Relaxed structures from a DFT study of CHOH adsorbed on Al-terminated NiAl(100)

They can include metastable forms and reference structures, such as a clean host or a free molecule. Learned potentials proposed many of the starting structures, and made any amorphous part.

A slab (Al48CH2Ni36O), relaxed in rev-vdW-DF2 with the first 48 atoms held:
88
Lattice="10.3862 0 0 -3.9947 9.5872 0 0 0 25" pbc="T T F"
Al 1.997 0.4 6
Al 5.992 1.198 6
Al -0.399 1.997 6
Al 3.595 2.796 6
Al 7.59 3.595 6
Al 1.198 4.394 6
Al 5.193 5.193 6
Al -1.198 5.992 6
Al 2.796 6.791 6
Al 6.791 7.59 6
Al 0.399 8.389 6
Al 4.394 9.188 6
Ni 0 0 7.44
Ni 3.995 0.799 7.44
Ni 7.989 1.598 7.44
Ni 1.598 2.397 7.44
Ni 5.593 3.196 7.44
Ni -0.799 3.995 7.44
Ni 3.196 4.794 7.44
Ni 7.19 5.593 7.44
Ni 0.799 6.392 7.44
Ni 4.794 7.19 7.44
Ni -1.598 7.989 7.44
Ni 2.397 8.788 7.44
Al 1.997 0.4 8.881
Al 5.992 1.198 8.881
Al -0.399 1.997 8.881
Al 3.595 2.796 8.881
Al 7.59 3.595 8.881
Al 1.198 4.394 8.881
Al 5.193 5.193 8.881
Al -1.198 5.992 8.881
Al 2.796 6.791 8.881
Al 6.791 7.59 8.881
Al 0.399 8.389 8.881
Al 4.394 9.188 8.881
Ni 0 0 10.321
Ni 3.995 0.799 10.321
Ni 7.989 1.598 10.321
Ni 1.598 2.397 10.321
Ni 5.593 3.196 10.321
Ni -0.799 3.995 10.321
Ni 3.196 4.794 10.321
Ni 7.19 5.593 10.321
Ni 0.799 6.392 10.321
Ni 4.794 7.19 10.321
Ni -1.598 7.989 10.321
Ni 2.397 8.788 10.321
Al 1.967 0.411 11.739
Al 0.412 8.362 11.75
Al 6.003 1.187 11.769
Al -0.384 2.024 11.778
Al 3.586 2.818 11.785
Al 7.599 3.602 11.763
Al 1.222 4.42 11.817
Al 5.178 5.181 11.78
Al -1.175 5.997 11.77
Al 2.796 6.762 11.817
Al 6.793 7.59 11.753
Al 4.357 9.168 11.77
Ni 3.962 0.764 13.067
Ni 6.325 9.579 13.138
Ni 5.595 3.168 13.198
Ni -0.798 4.02 13.246
Ni 7.213 5.633 13.188
Ni 8.002 1.609 13.265
Ni 1.654 2.46 13.349
Ni 4.829 7.138 13.251
Ni -1.581 7.999 13.255
Ni 2.349 8.785 13.336
Ni 0.774 6.471 13.361
Ni 3.26 4.678 13.47
Al 1.875 0.395 14.508
Al 6.073 1.24 14.639
Al -0.405 1.992 14.609
Al 7.589 3.637 14.598
Al 5.291 5.147 14.644
Al -1.229 6.005 14.638
Al 2.839 6.779 14.629
Al 6.801 7.618 14.62
Al 4.417 9.157 14.61
Al 1.168 4.438 14.663
Al 0.351 8.521 14.656
Al 3.697 2.565 14.782
C 4.758 1.397 16.142
O 0.295 9.517 16.363
H -0.568 9.503 16.834
H 5.043 1.751 17.143

A slab (Al48CH2Ni36O), relaxed in rev-vdW-DF2 with the first 48 atoms held:
88
Lattice="10.3862 0 0 -3.9947 9.5872 0 0 0 25" pbc="T T F"
Al 1.997 0.4 6
Al 5.992 1.198 6
Al -0.399 1.997 6
Al 3.595 2.796 6
Al 7.59 3.595 6
Al 1.198 4.394 6
Al 5.193 5.193 6
Al -1.198 5.992 6
Al 2.796 6.791 6
Al 6.791 7.59 6
Al 0.399 8.389 6
Al 4.394 9.188 6
Ni 0 0 7.44
Ni 3.995 0.799 7.44
Ni 7.989 1.598 7.44
Ni 1.598 2.397 7.44
Ni 5.593 3.196 7.44
Ni -0.799 3.995 7.44
Ni 3.196 4.794 7.44
Ni 7.19 5.593 7.44
Ni 0.799 6.392 7.44
Ni 4.794 7.19 7.44
Ni -1.598 7.989 7.44
Ni 2.397 8.788 7.44
Al 1.997 0.4 8.881
Al 5.992 1.198 8.881
Al -0.399 1.997 8.881
Al 3.595 2.796 8.881
Al 7.59 3.595 8.881
Al 1.198 4.394 8.881
Al 5.193 5.193 8.881
Al -1.198 5.992 8.881
Al 2.796 6.791 8.881
Al 6.791 7.59 8.881
Al 0.399 8.389 8.881
Al 4.394 9.188 8.881
Ni 0 0 10.321
Ni 3.995 0.799 10.321
Ni 7.989 1.598 10.321
Ni 1.598 2.397 10.321
Ni 5.593 3.196 10.321
Ni -0.799 3.995 10.321
Ni 3.196 4.794 10.321
Ni 7.19 5.593 10.321
Ni 0.799 6.392 10.321
Ni 4.794 7.19 10.321
Ni -1.598 7.989 10.321
Ni 2.397 8.788 10.321
Al 1.228 4.394 11.738
Al 1.994 0.356 11.811
Al 6 1.208 11.768
Al -0.383 1.954 11.762
Al 3.589 2.786 11.772
Al 7.584 3.597 11.76
Al 5.205 5.215 11.752
Al -1.202 6.003 11.775
Al 2.766 6.798 11.761
Al 6.796 7.619 11.801
Al 0.37 8.372 11.786
Al 4.399 9.219 11.782
Ni -0.752 3.959 13.078
Ni 4.019 0.8 13.213
Ni 3.259 4.82 13.176
Ni 7.2 5.593 13.202
Ni 4.74 7.25 13.204
Ni 2.371 8.792 13.204
Ni 8.007 1.67 13.288
Ni 1.597 2.33 13.314
Ni 5.578 3.232 13.251
Ni 0.727 6.374 13.324
Ni 10.38 0.007 13.404
Ni -1.604 7.848 13.435
Al 1.3 4.39 14.492
Al 2.051 0.35 14.649
Al 5.989 1.195 14.612
Al -0.414 2.098 14.635
Al 3.616 2.805 14.624
Al 7.489 3.622 14.642
Al 5.173 5.255 14.611
Al 2.777 6.798 14.6
Al 0.416 8.402 14.64
Al 4.33 9.223 14.635
Al 6.723 7.526 14.654
Al -1.2 5.76 14.761
C -1.724 4.289 16.123
O -0.646 3.146 16.315
H -0.886 2.653 17.126
H 8.335 4.53 17.144

A slab (Al48CH2Ni36O), relaxed in rev-vdW-DF2 with the first 48 atoms held:
88
Lattice="10.3862 0 0 -3.9947 9.5872 0 0 0 25" pbc="T T F"
Al 1.997 0.4 6
Al 5.992 1.198 6
Al -0.399 1.997 6
Al 3.595 2.796 6
Al 7.59 3.595 6
Al 1.198 4.394 6
Al 5.193 5.193 6
Al -1.198 5.992 6
Al 2.796 6.791 6
Al 6.791 7.59 6
Al 0.399 8.389 6
Al 4.394 9.188 6
Ni 0 0 7.44
Ni 3.995 0.799 7.44
Ni 7.989 1.598 7.44
Ni 1.598 2.397 7.44
Ni 5.593 3.196 7.44
Ni -0.799 3.995 7.44
Ni 3.196 4.794 7.44
Ni 7.19 5.593 7.44
Ni 0.799 6.392 7.44
Ni 4.794 7.19 7.44
Ni -1.598 7.989 7.44
Ni 2.397 8.788 7.44
Al 1.997 0.4 8.881
Al 5.992 1.198 8.881
Al -0.399 1.997 8.881
Al 3.595 2.796 8.881
Al 7.59 3.595 8.881
Al 1.198 4.394 8.881
Al 5.193 5.193 8.881
Al -1.198 5.992 8.881
Al 2.796 6.791 8.881
Al 6.791 7.59 8.881
Al 0.399 8.389 8.881
Al 4.394 9.188 8.881
Ni 0 0 10.321
Ni 3.995 0.799 10.321
Ni 7.989 1.598 10.321
Ni 1.598 2.397 10.321
Ni 5.593 3.196 10.321
Ni -0.799 3.995 10.321
Ni 3.196 4.794 10.321
Ni 7.19 5.593 10.321
Ni 0.799 6.392 10.321
Ni 4.794 7.19 10.321
Ni -1.598 7.989 10.321
Ni 2.397 8.788 10.321
Al 2.762 6.779 11.739
Al 4.392 9.224 11.739
Al 1.984 0.386 11.779
Al 5.985 1.223 11.783
Al -0.398 1.974 11.778
Al 3.603 2.814 11.779
Al 7.598 3.584 11.777
Al 1.221 4.402 11.778
Al 5.199 5.169 11.766
Al -1.185 5.989 11.777
Al 6.815 7.593 11.766
Al 0.373 8.386 11.783
Ni 4.762 7.212 13.039
Ni 3.97 0.816 13.196
Ni 1.598 2.397 13.23
Ni -0.739 3.955 13.227
Ni 7.192 5.592 13.184
Ni 2.392 8.791 13.215
Ni 7.966 1.624 13.295
Ni 3.26 4.836 13.321
Ni 0.766 6.403 13.295
Ni 6.377 9.511 13.321
Ni 5.614 3.221 13.356
Ni -1.613 7.959 13.356
Al 4.362 9.162 14.55
Al 2.001 0.414 14.625
Al 5.958 1.177 14.644
Al -0.384 1.962 14.623
Al 3.583 2.788 14.625
Al 7.642 3.633 14.632
Al 1.237 4.394 14.624
Al -1.213 5.93 14.633
Al 2.809 6.831 14.55
Al 0.406 8.428 14.644
Al 5.234 5.244 14.68
Al 6.76 7.532 14.68
C 5.519 6.706 16.059
O 4.136 7.627 16.058
H 3.855 7.814 16.982
H 5.71 6.578 17.135
